orthorhombic La3IrSn2 (space group Pnma, No. 62) / r2SCAN / 5d orbital population per La atom (occupied states) 2.1 / centre of gravity of the occupied La 5d states with respect to the Fermi energy -1.99 eV / 4f orbital population per La atom (occupied states) 0.2 / centre of gravity of the occupied La 4f states with respect to the Fermi energy -1.49 eV / 5d orbital population per Ir atom (occupied states) 8.0 / centre of gravity of the occupied Ir 5d states with respect to the Fermi energy -2.50 eV
orthorhombic BiBO3 (space group Pna21, No. 33) / r2SCAN / 2p orbital population per O atom (occupied states) 4.9 / DOS-weighted average of E − E_VBM over occupied O 2p states -2.90 eV